Simulation summary

When Ru₇Ir in P4/mmm is calculated with r²SCAN (remark: doubtful), the ΔEf is 0.43 eV atom⁻¹.